When rhombohedral BiTlSeTe (R3m, #160) (biaxial ε∥ = -1%, (0001) plane) is calculated with PBEsol, the length of lattice vector a is 4.325 Å, the unit-cell parameter c is 22.95 Å, the calculated density is 8.307 g cm⁻³, the average distance from each atom to its closest neighbor is 3.048 Å, the minimum first-shell distance around Se is 2.985 Å and the largest Se–ligand distance in the first coordination shell is 3.133 Å.

We ran TPSS on ThBiTe (P4/nmm) and found that its computed E_gap is 0.00 eV.